Computed values

[r²SCAN] zinc titanium nitride in R-3m: D_calc = 5.98 g cm⁻³, signed distance to the hull of all other phases (positive above) = 112 meV atom⁻¹, cohesive energy (E_coh) = 4.89 eV atom⁻¹
[r2SCAN+rVV10] Mg2TiCN4 in Cm: D_calc = 3.34 g cm⁻³, signed distance to the hull of all other phases (positive above) = 326 meV atom⁻¹, cohesive energy (E_coh) = 5.32 eV atom⁻¹
[PBEsol+DMFT at 600 K with a fixed double counting] ScZrVFe3 in P63mc, double counting: fixed, bands: pbesol, kelvin: 600: share of the density of states projected onto magnetic ions at the poorer gap edge in dynamical mean-field theory (0 if there is no gap or a wide band sets it) = 0.00 %
[r²SCAN] ZrTi2Ni3As in Pmm2: heat of formation = -0.65 eV atom⁻¹
[r²SCAN] Nb2BeB2 in P4/mbm: magnetization M = 0.00 Bohr magnetons per atom
[r²SCAN] CuHfVO5 in Cmc21: heat of formation = -2.51 eV atom⁻¹
[r2SCAN+rVV10] CuMgNiCoSe4 in P63/mmc: largest site-resolved magnetic moment = 2.07 μB, Js = 0.00 T, abs(P(EF)) = 0.00 %, min(E_non-FM) − EFM = -80 meV per magnetic atom
[r²SCAN] PtInSi2 in P1: calculated energy gap = 0.00 eV
[HSE06] Ba2CuSe3 in P4/nmm: calculated energy gap = 0.00 eV
[r2SCAN+U] CuTiO2 in Pmm2: average volume per atom = 11.8 Å3/atom
[r²SCAN] U4Co4GaAl in P4/m: D_calc = 12.44 g cm⁻³, signed distance to the hull of all other phases (positive above) = 97 meV atom⁻¹, cohesive energy (E_coh) = 4.88 eV atom⁻¹, density of states at the Fermi level = 0.77 per eV per atom
[HSE06] Sc2Cr3S12 in P321: calculated smallest direct gap = 1.06 eV